| formula | space group | method | formation energy [eV/atom] |
|---|---|---|---|
| rhombohedral WBaRa2O6 | R-3 | hybrid DFT (HSE06) | -2.6 |